Simulation summary

* bare Mo(110) slab, surface Mo atom (bonded to 10 Mo, and to In of the adsorbate; level with the adsorbate-free surface's top heavy atom; one of 3 alike) beside reacted InCl3 (split into In (on Mo) and 3 × Cl (on Mo)), coverage 0.89 per nm²: r2SCAN+rVV10 (remark: other products may be lower) min. Mo-Mo bond distance 2.63 Å, largest bond length d(Mo–Mo) 3.22 Å, Mo(surface)-In(adsorbate) bond distance 2.79 Å
* BN [F-43m], Si on N's site at the coherent twin boundary on (111), a rotation twin, charge -1: HSE06 on r2SCAN geometries (remark: not checked against measurements) dopant segregation energy at the site closest to the fault plane, taken from the side of the polar fault with the lower dopant energy, negative values meaning segregation is favored -0.080 eV, dopant segregation energy at the most favorable site near the fault, taken from the side of the polar fault with the lower dopant energy, negative values meaning segregation is favored -0.102 eV
* WC (tungsten carbide) [P-6m2, no. 187], boron atoms randomly occupying carbon lattice sites, 11.8 per 100 lattice sites, or 24% of the C sites, atoms at rest, averaged over directions: LDA + Kubo-Greenwood on PBEsol geometries (remark: not checked against measurements; the extrapolation to zero broadening is over 20% unsure) residual resistivity ρ_0 29.1 micro-ohm cm, ρ_res/c (c = defect concentration) 2.5 μΩ cm per % of sites
* gas-phase dissociative ionization e⁻ + SiMe3(SMe) → SiMe2(SMe)⁺ + CH3 + 2 e⁻: PBE0-D3(BJ)//ωB97X-D3(BJ) (remark: not checked against measurements) minimum energy thermochemically required for the reaction at 0 K 9.77 eV
* amorphous 3:2:1 indium-gallium-zinc oxide, O atom (bonded to 2 In, 1 Ga and 1 Zn; 3.71 Å from the defect) at an O vacancy (charge 0; the missing O was bonded to 3 In and 1 Ga; nearest metals Ga at 1.4 Å, In at 1.8 Å, In at 2.3 Å, In at 2.9 Å and Ga at 3.7 Å): HSE06 on r2SCAN geometries (remark: such values missed their lab check; a learned potential made the glass; the structure isn't a minimum in HSE06) C_Q (e²qQ/h) of ¹⁷O -2.57 MHz
* LaCl3(10-10) slab, reaction La* + 3 Cl* + 2 pyridine(g) → La vacancy + LaCl3(py)2(g) (py = pyridine) at a top La atom (originally bonded to 8 Cl), 1.96 nm² cell: RPBE//r2SCAN+rVV10 (remark: not checked against measurements) overall ΔE per removed atom 0.49 eV
* beta-silicon nitride [P63/m, no. 176], carbon at the nitrogen position complexed with carbon at the silicon position (C(N)–C(Si)), charge +2, spin 1/2, on the N site with 3 Si at a mean 1.73 Å, about Cs symmetry, nucleus: N with 3 Si at 1.73 to 1.76 Å, 3.04 Å from the atom with the most spin, mean of 2 alike: HSE06 a_iso(¹⁴N) 2.93 MHz, b(¹⁴N) in A∥ = a + 2b 1.16 MHz, ¹⁴N quadrupole coupling constant e²qQ/h -1.99 MHz, η_Q 0.03, net spin within the atom's Voronoi cell 0.021 electrons, s-orbital spin population in the atom's PAW sphere 0.001 electrons
* monoclinic P21/c HfO2 with 3.12% cation-site Mg doping and 1.56% of O sites vacant for charge compensation, stress-free, one quasi-random Hf31MgO63 cell: r2SCAN+rVV10 density 9.955 g/cm³, effective IR-active phonon frequency 346 1/cm